Simulation summary

r2SCAN with HSE06 band edges run on Mg2HgS3 (Fdd2), Pm on Hg's site, in the growth that favours it most (remark: further charges may be stable) finished: E_form (EF at midgap) = 0.90 eV
r2SCAN+rVV10 with HSE06 band edges run on AgAuCl4 (C2/c, no. 15), chlorine vacancy (V_Cl), Wyckoff position 8f (0.14, 0.32, 0.65), chemical potentials set by the host's decomposition products (remark: further charges may be stable) finished: E_form (EF at midgap) = 1.15 eV